{"formula": "CuSr2SO2", "sg": "Immm, No. 71", "xc": "PBEsol", "remark": "doubtful: the cell and its end members may not have kept one structure", "energy of mixing from Sr2CuO3 and Sr2CuS3 in the Immm structure [meV/atom]": 219.8}